First-principles data

CH3 adsorbed on Si-terminated C54-TiSi2(111) precovered with 3.9 (Cp) per nm², simulation cell of 1.82 nm² in the surface plane by optB88-vdW//rev-vdW-DF2 (remark: the same calculation in rev-vdW-DF2 missed its lab check on clean surfaces; the layer has a lower arrangement that the search missed) → adsorption energy E<sub>ads</sub> (negative = bound) -1.92 eV